First-principles data

According to PET-OMat-S (machine-learned potential), YAlN2 (space group Pm, #6) has a softest optical mode frequency at q = 0 (negative if unstable) of -164.0 cm^-1.
According to DFT-PBE, Fe5Ni3 (space group Cmmm) (remark: doubtful) has a magnetic moment per atom of 1.14 μ_B/atom. When Fe0.625Ni0.375 (alloy) is measured, the saturation moment per atom is 1.914 μB (2 K, mean moment, mainly fcc).
At the DFT (r2SCAN) level, corundum V2O3 (space group R-3c, #167) (-3% biaxial strain in the (10-10) plane) (remark: doubtful: the cells may be in different spin or electronic states, so their differences needn't come from the stated change) shows a D(E) averaged from about 0.2 eV below to about 0.2 eV above EF of 0.420 states/eV per atom, a spin polarisation near the Fermi level of 60.88 % and a maximum local spin moment of 1.860 Bohr magnetons. Experimentally, unstrained V2O3 (R-3c) has an ordered moment of 1.2 μB (for V).
According to DFT-PBEsol, orthorhombic Sb2O3 (space group Pccn, #56) (+0.5% biaxial strain in the (010) plane) has a theoretical Eg (direct) of 2.002 eV. Experimentally, unstrained Sb2O3 (orthorhombic, Pccn) has an optical gap of 3.3 eV.
At the DFT-PBE level, Z-phase NbCrN shows a D(E) averaged from about 0.2 eV below to about 0.2 eV above EF of 0.384 states/eV per atom.
According to DFT-PBEsol, a 2D slab of HfSTe (+1.2% biaxial strain in its plane) has a softest optical mode frequency at q = 0 (negative if unstable) of 90.60 cm^-1.
At the DFT-PBEsol level, TlInN2 (space group P3m1) shows a theoretical electronic band gap of 0.00 eV.
At the optB88-vdW level, Nb2WCrN4 (space group Amm2, #38) shows a D(E) averaged from about 0.4 eV below to about 0.4 eV above EF of 0.389 states/eV per atom, a spin polarisation near the Fermi level of 47.07 % and a maximum local spin moment of 1.397 Bohr magnetons.
At the DFT-PBEsol level, rock-salt ZnO (space group Fm-3m, #225) shows an energy relative to zinc blende of 103.4 meV/atom.
At the DFT-PBE level, monoclinic Ga2O3 (+3.38% shear strain between [001] and [010]) shows a theoretical Eg (direct) of 2.222 eV. In experiments on unstrained Ga2O3 (β, monoclinic, C2/m), the smallest direct gap is 4.76 eV.
According to DFT-PBE, a sheet of SnCl2 has an average in-plane Young's modulus of the sheet of 16.26 N/m.
According to DFT (LDA), In3GaP4 (space group Cm, #8) (remark: doubtful: the gap is so narrow that the bands may be inverted) has an electron band mass of 0.03 m0.
According to DFT-PBE, CdZn2S2Te (space group Imm2) (on the lattice of MgZn2S2Te) (remark: doubtful) has a static dielectric constant ε0 of 11.0.
According to HSE06@PBE, ZnGa6SiN8 (space group P-42m) has a theoretical electronic band gap of 3.13 eV.
According to SevenNet-0 (machine-learned potential), zinc-blende CdO has a bulk modulus of 88 GPa. In the lab, CdO (Fm-3m) shows a bulk modulus of 140 GPa.
According to DFT-PBEsol, ScTi6Nb (space group P-6m2) (+4.5% shear strain between [1-100] and [0001]) has a D(E) averaged from about 0.2 eV below to about 0.2 eV above EF of 1.129 states/eV per atom, a ΔE vs. the undeformed cell of 3.831 meV/atom and a shear stress τ of 1.526 GPa.
According to hybrid DFT (HSE06), Hf2TiS3Se3 (space group Cm) (-0.75% biaxial strain in the (001) plane) has a theoretical Eg (direct) of 0.991 eV.
At the GFN1-xTB (tight binding) level, GeSi4C5 (space group Cm, #8) shows a theoretical Eg (direct) of 2.568 eV.
At the SevenNet-l3i5 (machine-learned potential) level, In2GeSiO7 (space group Cm, #8) shows an E_form of -1.94 eV atom⁻¹.
At the DFT-PBEsol level, Sn2CSi (space group P2_1/m, #11) (remark: without LO-TO splitting) shows a highest-frequency Γ mode without LO–TO splitting of 707 cm^-1.
At the DFT-PBEsol level, Zr2CS2 (space group I4/mmm, #139) shows a theoretical electronic band gap of 0.00 eV.
According to PBE+rVV10L, MnTe (space group P63/mmc) has a magnetic moment per atom of 0.00 μ_B/atom.
At the DFT-PBEsol level, CoPdAuIn (space group F-43m) (at 4 GPa) shows a cell parameter a of 6.244 angstrom, a density ρ of 13.02 g/cm^3, a mean nearest-neighbor separation of 2.704 angstrom and a mean Au-site bond distance (CN = 8) of 2.704 angstrom.
According to PET-MAD-S 1.6+D3(BJ) (machine-learned potential), In5GaP2Sb4 (space group Cm, #8) (+1% biaxial strain in the (001) plane) has a volume of 30.6 A^3/atom.
According to GLLB-SC, PbSi9 (space group I-4, #82) (+3.6% shear strain between [110] and [001]) has an electron band mass of 0.33 m0.
According to DFT-PBEsol, BaIr2P2 (space group I4/mmm, #139) has a D(E) averaged from about 0.2 eV below to about 0.2 eV above EF of 0.511 states/eV per atom.
According to GFN1-xTB (tight binding), anatase (TiO2) (-2% uniaxial strain along [001]) has a ΔE vs. the undeformed cell of 0.932 meV/atom and a uniaxial stress (tension positive) of -1.489 GPa.
At the PW91 level, a 2D slab of CuAlI4 (-0.5% biaxial strain in its plane) shows a valence band maximum below the vacuum level of 4.82 eV.
At the MS2 level, VSe2 (space group P-3m1, #164) (remark: not the ground state) shows a theoretical electronic band gap of 0.00 eV.
According to DFT-PBEsol, VNbO4 (space group Cmmm, #65) (-2% uniaxial strain along [100]) has a distance from Nb to its farthest first-shell neighbor of 2.008 angstrom and a ⟨ε⊥⟩ of 0.455 %.
According to DFT (LDA), AlB7As8 (space group Imm2, #44) has a volume of 18.4 A^3/atom.
At the GW (G₀W₀@PBEsol) level, AgPO3 (space group R3m) shows a theoretical electronic band gap of 3.17 eV.